Within HSE06 ΔSCF on r²SCAN+rVV10 geometries, a Si atom (bonded to 2 C and 2 Cl) of intact adsorbed SiMe2Cl2 on bare Si(100), with buckled dimers (p(2×2)) (coverage 0.85 per nm²) (remark: its lab check passed, but had no case like this; at best metastable, as a reacted form is lower; less sure, as electrons probably drifted into a level that the hole pulls down) is found to have a Si 2p3/2 core-level binding energy (CLBE, from the surface's pre-adsorption vacuum level, aligned to one measured peak) of 107.79 eV and a ΔE_B(Si 2p3/2) relative to the substrate line of 3.49 eV.